First-principles data

## TaRuS4 in Amm2, No. 38
r²SCAN+rVV10 results
Im ε_inter at ħω = 0.5 eV: 0.15
Im ε_inter at ħω = 0.75 eV: 0.40
Im ε_inter at ħω = 1 eV: 1.1
Im ε_inter at ħω = 1.25 eV: 5.3
Im ε_inter at ħω = 1.5 eV: 7.3
Im ε_inter at ħω = 2 eV: 7.3

## MnNi3Ga2 in P4/mmm
r²SCAN results
Im ε_inter at ħω = 3 eV: 9.9
Im ε_inter at ħω = 5 eV: 8.7